Simulation summary

CoNiSi4 in R-3m was studied in the RPA on formation and cohesion (on r2SCAN's orbitals), where its cohesive energy in the random-phase approximation equals 4.72 eV atom⁻¹.

Ba3Ga3NbSi2O14 in P321 was studied in the RPA on formation and cohesion (on r2SCAN's orbitals), where its cohesive energy in the random-phase approximation equals 5.67 eV atom⁻¹ and its E_f (RPA) equals -2.90 eV atom⁻¹.